| crystal | symmetry | method | elastic constant C13 [GPa] | elastic constant C33 [GPa] | elastic constant C44 [GPa] | Poisson's ratio (Hill average) | longitudinal speed of sound in a polycrystal [km/s] | transverse speed of sound in a polycrystal [km/s] |
|---|---|---|---|---|---|---|---|---|
| VCoGe | I4mm | r2SCAN meta-GGA | 171.6 | 272.8 | 103.7 | 0.333 | 6.099 | 3.051 |